Compound, Symmetry, Case, Theory, Remark, Result
Mo, Im-3m, "Ru-Cl pair (Ru on Mo's site and Cl on Mo's site), 108-site supercell, 3.04 Å apart, on lattice sites 2.73 Å apart, sharing no host neighbours", PBEsol on rescaled r2SCAN geometries, the same calculation in r2SCAN missed its lab check on indium's pairs in Cu and Ag, binding energy (positive for attraction) 0.315 eV
"one Pt atom on free-standing pristine monolayer 1H-WSe2, at 6% biaxial tension", -, -, r2SCAN+rVV10, this method missed its lab check, "Eb at the lowest-energy site, relative to the free atom (positive = bound) 4.21 eV; energy at the penetration transition state, referenced to the free atom -2.92 eV; adsorption energy at the most stable site relative to bulk Pt, negative if more stable than the bulk 1.90 eV; formation energy of the pass-through transition state, referenced to bulk Pt 3.19 eV"
orthorhombic NiSi, Pnma, "defect pair of interstitial hydrogen and off-center carbon substituting for nickel, MnP-type structure, 96-site supercell", r2SCAN, "not checked against measurements; may include binding to the vacancy beside C; the interaction reaches far, so further shells and periodic images may matter", binding energy Eb in the most energetically favorable arrangement identified (positive values indicate attraction) 0.934 eV
"Ta single atom on pristine 1T-phase PtS2 monolayer, free-standing", -, -, rev-vdW-DF2 on r2SCAN+rVV10 geometries, "the same calculation in r2SCAN+rVV10 missed its lab check; may not be converged; at its deepest site the atom has taken the place of one Pt, which it pushed off", "Eb at the lowest-energy site, relative to the free atom (positive = bound) 7.90 eV"
Ca adatom on free-standing O-doped 1H-TaS2 monolayer (one upper-face S replaced by O), -, -, rev-vdW-DF2, the same calculation in r2SCAN+rVV10 missed its lab check, "Eb at the lowest-energy site, relative to the free atom (positive = bound) 5.30 eV; energy at the penetration transition state, referenced to the free atom 0.07 eV; adsorption energy at the most stable site relative to bulk Ca, negative if more stable than the bulk -3.44 eV; formation energy of the pass-through transition state, referenced to bulk Ca 1.93 eV; energy of the most strongly bound site measured from the adatom state on the pristine sheet -0.50 eV; energy at the top of the pass-through path measured from the adatom state on the pristine monolayer 4.87 eV"
Rh, Fm-3m, "Ti-C pair (Ti on Rh's site and interstitial C), 108-site supercell, 2.19 Å apart, sharing 4 host neighbours, C beside 5 Rh", RPBE on rescaled r2SCAN geometries, not checked against measurements, binding energy (positive for attraction) -0.044 eV
"one Pd atom on free-standing monolayer 1H-MoS2 with one S vacancy in the upper face, at 6% biaxial tension", -, -, HSE06+rVV10 on r2SCAN+rVV10 geometries, the same calculation in r2SCAN+rVV10 missed its lab check, "Eb at the lowest-energy site, relative to the free atom (positive = bound) 3.94 eV; energy at the penetration transition state, referenced to the free atom -2.83 eV; energy of the most strongly bound site measured from the adatom state on the pristine sheet -1.45 eV; energy at the top of the pass-through path measured from the adatom state on the pristine monolayer -0.34 eV"
one Pb atom on free-standing graphene with a divacancy whose 4 rim atoms are replaced by O, -, -, RPBE on r2SCAN+rVV10 geometries, the same calculation in r2SCAN+rVV10 missed its lab check, "Eb at the lowest-energy site, relative to the free atom (positive = bound) 0.11 eV; energy of the most strongly bound site measured from the adatom state on the pristine sheet -0.14 eV"
one V atom on free-standing monolayer 1H-WS2 with O in place of one S of the upper face, -, -, RPBE on r2SCAN+rVV10 geometries, the same calculation in r2SCAN+rVV10 missed its lab check, "Eb at the lowest-energy site, relative to the free atom (positive = bound) 1.55 eV; energy at the penetration transition state, referenced to the free atom 1.79 eV; energy of the most strongly bound site measured from the adatom state on the pristine sheet 0.00 eV; energy at the top of the pass-through path measured from the adatom state on the pristine monolayer 3.34 eV"
one B guest atom on free-standing monolayer 1H-MoS2 with a top-and-bottom pair of V_S (closest possible), -, -, rev-vdW-DF2 on r2SCAN+rVV10 geometries, barely checked against measurements, "binding energy Eb at the lowest-energy site (with respect to the isolated atom, positive for binding) 5.38 eV; ΔE_trap at the deepest site (relative to a pristine-sheet adatom, negative if trapped) -2.70 eV"
one F atom on free-standing graphene with a V6 pore formed by removing one hexagonal ring, -, -, RPBE-D3(0) on r2SCAN+rVV10 geometries, barely checked against measurements, "binding energy Eb at the lowest-energy site (with respect to the isolated atom, positive for binding) 5.18 eV; formation energy at the deepest site with ½ F2 as reference -4.21 eV; ΔE_trap at the deepest site (relative to a pristine-sheet adatom, negative if trapped) -3.65 eV"
tetragonal CuAl2, I4/mcm, "Mn_Cu-C_i pair, θ-type cell of 96 sites, r = 2.15 Å, 2 common host neighbours, 4 Al around C", r2SCAN, not checked against measurements; the functionals find different magnetic states, binding energy (positive for attraction) 0.430 eV